DFT results

SiH3SiHSiH3* on Co–Si-terminated CoSi(100) with 1.9 preadsorbed Cp groups per nm², simulation cell of 1.56 nm² in the surface plane / RPBE//rev-vdW-DF2 (remark: the same calculation in rev-vdW-DF2 missed its lab check on clean surfaces; the clean surface's cell may differ in width) / change in adsorption energy from the clean surface (positive if weaker) 0.60 eV
chd adsorbed on Ru(0001) precovered with 1.9 chd per nm², 1.59 nm² cell, chd: 1,3-cyclohexadiene / r2SCAN+rVV10//rev-vdW-DF2 (remark: the same calculation in rev-vdW-DF2 missed its lab check on clean surfaces; the clean surface's cell may differ in width) / change in adsorption energy from the clean surface (positive if weaker) 0.59 eV
CH3O adsorbed on Rh(211) precovered with 1.7 (Cp) per nm², 1.78 nm² cell / r2SCAN+rVV10//rev-vdW-DF2 (remark: the same calculation in rev-vdW-DF2 missed its lab check on clean surfaces; the search may have missed a lower arrangement of the layer; the slab's lower magnetic state isn't used; the clean surface's cell may differ in width) / change in adsorption energy from the clean surface (positive if weaker) 0.04 eV
Zn(C2H5)2 adsorbed on Ir(111) precovered with 3.1 acac per nm², 1.61 nm² cell, acac: acetylacetonate / r2SCAN+rVV10//rev-vdW-DF2 (remark: the same calculation in rev-vdW-DF2 missed its lab check on clean surfaces; it may split as it lands; an adsorbed state may be short-lived; the layer has a lower arrangement that the search missed; the search may have missed a lower arrangement of the layer; the clean surface's cell may differ in width; it binds differently on the clean surface) / change in adsorption energy from the clean surface (positive if weaker) 1.98 eV
adsorbed SiHCl3 on NiSi(111) (mixed Ni/Si termination, Ni precoverage 7.8 nm⁻²), simulation cell of 1.16 nm² in the surface plane / optB88-vdW//rev-vdW-DF2 (remark: the same calculation in rev-vdW-DF2 missed its lab check on clean surfaces; an adsorbed state may be short-lived; it may split as it lands; it binds differently on the clean surface) / change in adsorption energy from the clean surface (positive if weaker) -1.07 eV
MoO2Cl2 on Si-terminated tetragonal MoSi2(112) with 4.8 preadsorbed Cl atoms per nm², simulation cell of 1.24 nm² in the surface plane / RPBE//rev-vdW-DF2 (remark: the same calculation in rev-vdW-DF2 missed its lab check on clean surfaces; the surface itself rearranges; the layer rearranges into a higher form than its reference, and a lower one may exist; an adsorbed state may be short-lived) / change in adsorption energy from the clean surface (positive if weaker) 1.67 eV
Ti(CH3)Cl3 adsorbed on Al-terminated γ-TiAl(110) precovered with 8.8 Cl per nm², 1.37 nm² cell / optB88-vdW//rev-vdW-DF2 (remark: the same calculation in rev-vdW-DF2 missed its lab check on clean surfaces; the surface itself rearranges; the layer rearranges into a lower form than its reference; an adsorbed state may be short-lived; the search may have missed a lower arrangement of the layer; may include a further rebuilding of the surface; the layer is metastable; it binds differently on the clean surface) / change in adsorption energy from the clean surface (positive if weaker) 1.79 eV
AlCl3/RuAl(100) (Al termination, CO precoverage 11.2 nm⁻²), simulation cell of 1.07 nm² in the surface plane / optB88-vdW//rev-vdW-DF2 (remark: the same calculation in rev-vdW-DF2 missed its lab check on clean surfaces; it may split as it lands; it binds differently on the clean surface) / change in adsorption energy from the clean surface (positive if weaker) 2.13 eV
SiHCl2 on Si-terminated tetragonal WSi2(112) with 4.0 N(CH3)2 nm⁻² preadsorbed, simulation cell of 1.24 nm² in the surface plane / optB88-vdW//rev-vdW-DF2 (remark: the same calculation in rev-vdW-DF2 missed its lab check on clean surfaces; an adsorbed state may be short-lived) / change in adsorption energy from the clean surface (positive if weaker) 0.56 eV
MoO2Br2 adsorbed on the Si-terminated Mo3Si(110) surface precovered with 8.9 Si atoms/nm², simulation cell of 1.35 nm² in the surface plane / optB88-vdW//rev-vdW-DF2 (remark: the same calculation in rev-vdW-DF2 missed its lab check on clean surfaces; it may split as it lands) / change in adsorption energy from the clean surface (positive if weaker) 0.61 eV
SiH2I2 adsorbed on the Si-terminated NbSi2(10-12) surface precovered with 13.7 Si atoms/nm², simulation cell of 1.53 nm² in the surface plane / optB88-vdW//rev-vdW-DF2 (remark: the same calculation in rev-vdW-DF2 missed its lab check on clean surfaces; an adsorbate has partly split; an adsorbed state may be short-lived; it may split as it lands; the layer has a lower arrangement that the search missed; it binds differently on the clean surface) / change in adsorption energy from the clean surface (positive if weaker) 0.73 eV
Mo((CH3)3CN)2Cl2 adsorbed on Mo(110) precovered with 11.4 Si per nm², 1.75 nm² cell / optB88-vdW//rev-vdW-DF2 (remark: the same calculation in rev-vdW-DF2 missed its lab check on clean surfaces; the surface itself rearranges; an adsorbed state may be short-lived; it may split as it lands; the clean surface was searched harder than the layer) / change in adsorption energy from the clean surface (positive if weaker) 2.99 eV
Cu(P(CH3)3)Cp adsorbed on Al-terminated θ-CuAl2(001) precovered with 6.0 C2H5 per nm², 1.83 nm² cell / r2SCAN+rVV10//rev-vdW-DF2 (remark: the same calculation in rev-vdW-DF2 missed its lab check on clean surfaces; the search may have missed a lower arrangement of the layer; it binds differently on the clean surface) / change in adsorption energy from the clean surface (positive if weaker) 1.19 eV
atomic I adsorbed on Si-terminated C54-TiSi2(111) precovered with 1.7 C6H6 per nm², simulation cell of 1.82 nm² in the surface plane / RPBE//rev-vdW-DF2 (remark: the same calculation in rev-vdW-DF2 missed its lab check on clean surfaces; the clean surface's cell may differ in width) / change in adsorption energy from the clean surface (positive if weaker) 0.03 eV
CoCl on Al/Co-terminated CoAl(110) with 6.6 preadsorbed CH3 per nm², simulation cell of 0.91 nm² in the surface plane / rev-vdW-DF2 (remark: this method missed its lab check on clean surfaces; the program warned about an electronic state) / change in adsorption energy from the clean surface (positive if weaker) 0.58 eV
SiH3SiH2SiH2 adsorbed on the Si-terminated TaSi2(10-12) surface precovered with 11.8 Si atoms/nm², simulation cell of 1.53 nm² in the surface plane / RPBE//rev-vdW-DF2 (remark: the same calculation in rev-vdW-DF2 missed its lab check on clean surfaces; an adsorbed state may be short-lived) / change in adsorption energy from the clean surface (positive if weaker) 0.23 eV
Ni(Me-amd)2 adsorbed on Al/Ni-terminated NiAl(110) precovered with 2.4 Me-amd per nm², 1.64 nm² cell, Me-amd: N,N'-dimethylacetamidinate / RPBE//rev-vdW-DF2 (remark: the same calculation in rev-vdW-DF2 missed its lab check on clean surfaces; an adsorbed state may be short-lived; it binds differently on the clean surface) / change in adsorption energy from the clean surface (positive if weaker) 4.42 eV
SiH3N(CH3)2 adsorbed on Si-terminated PtSi(011) (axes b < a < c) carrying 6.3 preadsorbed Cl per nm², simulation cell of 1.58 nm² in the surface plane / r2SCAN+rVV10//rev-vdW-DF2 (remark: the same calculation in rev-vdW-DF2 missed its lab check on clean surfaces; it binds differently on the clean surface) / change in adsorption energy from the clean surface (positive if weaker) 1.25 eV